Calculated properties

cristobalite-type BAsO4 (I-4) by r²SCAN -> density 3.63 g/cm³, energy above competing phases -50 meV/atom; vs experiment: density = 3.64 g/cm³
Li5Pd6In5 (Pmmm), no spin by r2SCAN+rVV10 -> density 7.96 g/cm³, cohesive energy 3.52 eV/atom, states at Fermi level 0.352 per eV per atom